According to RPBE//rev-vdW-DF2, cyclo[C(C(CH₂)(CH₃))CHCHC(CH₃)CHCH] adsorbate on the (10-15) surface of ruthenium (remark: the same calculation in rev-vdW-DF2 missed its lab check on binding energies) has a ΔG_ads (harmonic approximation, 200 °C, 10 Pa) of -0.18 eV, a ΔG_ads (harmonic approximation, 300 °C, 10 Pa) of 0.14 eV and a ΔG_ads (harmonic approximation, 400 °C, 10 Pa) of 0.45 eV.

At the r2SCAN+rVV10//rev-vdW-DF2 level, CH₃CN on the mixed aluminum/cobalt-terminated CoAl (110) surface (remark: the same calculation in rev-vdW-DF2 missed its lab check on binding energies; the slab's lower magnetic state isn't used) shows a ΔG_ads (harmonic approximation, 200 °C, 10 Pa) of -1.23 eV, a ΔG_ads (harmonic approximation, 300 °C, 10 Pa) of -0.97 eV and a ΔG_ads (harmonic approximation, 400 °C, 10 Pa) of -0.71 eV.

According to rev-vdW-DF2, CH₂CCHC(CH₂)OH/Mo(111) (remark: this method missed its lab check on binding energies) has a ΔG_ads (harmonic approximation, 200 °C, 10 Pa) of -2.48 eV, a ΔG_ads (harmonic approximation, 300 °C, 10 Pa) of -2.16 eV and a ΔG_ads (harmonic approximation, 400 °C, 10 Pa) of -1.85 eV.

At the rev-vdW-DF2 level, CH2CCO adsorbed on Rh(111) (remark: this method missed its lab check on binding energies) shows a ΔG_ads (harmonic approximation, 200 °C, 10 Pa) of -1.76 eV, a ΔG_ads (harmonic approximation, 300 °C, 10 Pa) of -1.48 eV and a ΔG_ads (harmonic approximation, 400 °C, 10 Pa) of -1.20 eV.

At the RPBE//rev-vdW-DF2 level, NO on the Si-terminated (021) facet of TiSi₂ in the C49 structure (axis convention a < c < b) (remark: the same calculation in rev-vdW-DF2 missed its lab check on binding energies; the surface itself rearranges) shows a ΔG_ads (harmonic approximation, 200 °C, 10 Pa) of -0.47 eV, a ΔG_ads (harmonic approximation, 300 °C, 10 Pa) of -0.21 eV and a ΔG_ads (harmonic approximation, 400 °C, 10 Pa) of 0.05 eV.

According to optB88-vdW//rev-vdW-DF2, BH3 adsorbed on W(110) (remark: the same calculation in rev-vdW-DF2 missed its lab check on binding energies) has a ΔG_ads (harmonic approximation, 200 °C, 10 Pa) of -1.75 eV, a ΔG_ads (harmonic approximation, 300 °C, 10 Pa) of -1.49 eV and a ΔG_ads (harmonic approximation, 400 °C, 10 Pa) of -1.24 eV.

According to r2SCAN+rVV10//rev-vdW-DF2, CH₃I(ads) on Mo₃Si(110) with Si termination (remark: the same calculation in rev-vdW-DF2 missed its lab check on binding energies) has a ΔG_ads (harmonic approximation, 200 °C, 10 Pa) of 0.33 eV, a ΔG_ads (harmonic approximation, 300 °C, 10 Pa) of 0.55 eV and a ΔG_ads (harmonic approximation, 400 °C, 10 Pa) of 0.77 eV.

At the RPBE//rev-vdW-DF2 level, Cl(ads) on CoSi(100), Co/Si-terminated (remark: the same calculation in rev-vdW-DF2 missed its lab check on binding energies) shows a ΔG_ads (harmonic approximation, 200 °C, 10 Pa) of -2.02 eV, a ΔG_ads (harmonic approximation, 300 °C, 10 Pa) of -1.81 eV and a ΔG_ads (harmonic approximation, 400 °C, 10 Pa) of -1.61 eV.

At the RPBE//rev-vdW-DF2 level, Al(EtCp) adsorbed on Al/Ir-terminated IrAl(110) (remark: the same calculation in rev-vdW-DF2 missed its lab check on binding energies) shows a ΔG_ads (harmonic approximation, 200 °C, 10 Pa) of -1.20 eV, a ΔG_ads (harmonic approximation, 300 °C, 10 Pa) of -0.92 eV and a ΔG_ads (harmonic approximation, 400 °C, 10 Pa) of -0.64 eV.

According to optB88-vdW//rev-vdW-DF2, HCl adsorbed on Al-terminated θ-CuAl2(001) (remark: the same calculation in rev-vdW-DF2 missed its lab check on binding energies; some starts fell apart, so it may be short-lived) has a ΔG_ads (harmonic approximation, 200 °C, 10 Pa) of 0.71 eV, a ΔG_ads (harmonic approximation, 300 °C, 10 Pa) of 0.90 eV and a ΔG_ads (harmonic approximation, 400 °C, 10 Pa) of 1.10 eV.

According to r2SCAN+rVV10//rev-vdW-DF2, the SiBr₄ adsorbate on a Mo/Si-terminated (110) slab of tetragonal MoSi₂ (remark: the same calculation in rev-vdW-DF2 missed its lab check on binding energies) has a ΔG_ads (harmonic approximation, 200 °C, 10 Pa) of -1.10 eV, a ΔG_ads (harmonic approximation, 300 °C, 10 Pa) of -0.86 eV and a ΔG_ads (harmonic approximation, 400 °C, 10 Pa) of -0.61 eV.

At the rev-vdW-DF2 level, SiF₄* on NiSi(010) (Ni/Si termination, cell with b < a < c) (remark: this method missed its lab check on binding energies) shows a ΔG_ads (harmonic approximation, 200 °C, 10 Pa) of 0.88 eV, a ΔG_ads (harmonic approximation, 300 °C, 10 Pa) of 1.08 eV and a ΔG_ads (harmonic approximation, 400 °C, 10 Pa) of 1.29 eV.